Calculated properties

[r2SCAN+rVV10] Nd7B8C8Te2SeS2 in P1: E_form = -1.0 eV/atom
[DFT (PBEsol)] VSn3 in P4_2/mnm: E_form = 0.0 eV/atom
[HSE06 hybrid DFT] RbLiO in P4/nmm: E_form = -1.3 eV/atom
[r2SCAN meta-GGA] Nb4FeOs3Sb4 in P-43m: E_form = -0.3 eV/atom
[r2SCAN+rVV10] NiNb3F18 in P321: E_form = -3.1 eV/atom
[r2SCAN+rVV10] TlAlHf2O7 in Cmcm: E_form = -3.0 eV/atom
[r2SCAN meta-GGA] SrCaYRuO6 in Pc: E_form = -2.7 eV/atom
[r2SCAN meta-GGA] SrCa2AlO4F in I4/mcm: E_form = -3.4 eV/atom
[r2SCAN meta-GGA] ThPt2As in Pnma: E_form = -1.0 eV/atom
[r2SCAN meta-GGA] Ti3Ta2Re4Pd in P4/mmm: E_form = -0.5 eV/atom
[r2SCAN meta-GGA] Ni16CuGa7Al8 in Cmm2: E_form = -0.5 eV/atom
[DFT (PBEsol)] Mn4AuB4 in Immm: E_form = -0.4 eV/atom
[r2SCAN meta-GGA] Ru4SnGe2Si in P1: E_form = -0.2 eV/atom
[r2SCAN meta-GGA] fluorite-type praseodymium dihydride, non-spin-polarized: E_form = -0.7 eV/atom; vs measured: PrH2 (Fm-3m): formation enthalpy -200 kJ/mol (single crystal, 298 K)
[r2SCAN meta-GGA] Hf4Zr2N5 in C2/m: E_form = -1.8 eV/atom
[r2SCAN meta-GGA] YPd6O8 in Fm-3m: E_form = -1.1 eV/atom
[r2SCAN meta-GGA] Zr3GaN in Cmcm: E_form = -1.2 eV/atom
[HSE06 hybrid DFT] SrCu3O4 in Cmmm: E_form = -1.2 eV/atom
[HSE06 hybrid DFT] gallium monoxide in Pbca: E_form = -1.7 eV/atom
[r2SCAN meta-GGA] Ba2Sr3NiCu4 in Cmcm: E_form = 0.0 eV/atom
[r2SCAN+rVV10] ZrSnSeS2 in Pnma: E_form = -1.3 eV/atom
[r2SCAN meta-GGA] Mg6Cu6Be in R-3m: E_form = -0.1 eV/atom
[DFT (PBEsol)] Cs3Ba7N in P4/mbm: E_form = 0.0 eV/atom
[r2SCAN+rVV10] warwickite MgScO(BO3): E_form = -3.3 eV/atom